Calculated properties

formula & symmetry & functional & result \\
\hline
Al6Ta7Ti2 & Cmmm & a learned potential, Reuss's bound at 300 K, on a structure that the potential relaxed and DFT didn't & KR (300 K, MLIP) 151.2 GPa \\
MgAgF5 & C2/c & DFT (r2SCAN) & E_f -2.3 eV atom⁻¹ \\